A surface Sr atom (bonded to 12 O; 1.8 Å below the surface's top heavy atom; one of 8 alike) of bare tetragonal SrTiO3(001), TiO2-ended was studied in PBEsol ΔSCF on r²SCAN+rVV10 geometries (remark: its lab check passed, but had no case like this; the real surface's full reconstruction is left out; its calibration, in a metal, may not carry over), where its Sr 3d5/2 binding energy (referenced to the vacuum level, calibrated to one measured line) equals 137.67 eV.